DFT results

Task: estimate the PBE+D3 result for trigonal CdZnS2 (P3m1).
Answer: average volume per atom 22.5 Å^3/atom

Task: estimate the GGA-PBEsol result for CsICl2 (R-3m) (+4.5% shear strain between [0001] and [1-100]).
Answer: E_strain 1.364 meV per atom and τ_shear 0.279 GPa